Simulation summary

α-cristobalite SiO2(101) slab with single (Q3) silanols at a coverage of 4.9 nm⁻², surface O atom (bonded to Si, and to Hf of the adsorbate; 0.3 Å below the adsorbate-free surface's top heavy atom) beside the adsorbed product of the step O-Hf(OMe)3* + H2O → O-Hf(OH)(OMe)2* + MeOH (earlier: Hf(OMe)4 monomer binds at O-H and loses OMe as MeOH), adsorbed at a surface density of 0.61 × 10¹⁴ per cm² by r2SCAN on r2SCAN+rVV10 geometries (remark: the product may have lower forms) → ground-state Bader charge of O -1.46 e, Q_Bader of O (final state, incl. core-hole charge) -0.82 e
bare α-Al2O3(0001), surface O atom (bonded to 5 Al; 2.2 Å below the adsorbate-free surface's top heavy atom; one of 2 alike) beside reacted SiH2 (split into Si (on O) and 2 × H (on Al)), coverage 0.73 per nm² by r2SCAN on r2SCAN+rVV10 geometries (remark: other products may be lower) → ground-state Bader charge of O -1.70 e, Q_Bader of O (final state, incl. core-hole charge) -0.99 e, range of initial-state O 1s core-level shifts among like atoms (max − min) 0.20 eV
hydroxylated m-HfO2(001) at a bridging OH coverage of 7.6 nm⁻², O atom (in C2H3O2; bonded to C, and to Hf of the surface) of reacted acetic acid (split into C2H3O2 (on Hf) and H (on O)), adsorbed at a surface density of 0.95 × 10¹⁴ per cm² by r2SCAN on r2SCAN+rVV10 geometries (remark: other products may be lower) → ground-state Bader charge of O -1.27 e, Q_Bader of O (final state, incl. core-hole charge) -0.74 e, Bader electron gain ΔN of the adsorbate in response to core ionization (overestimates the transferred charge) 0.18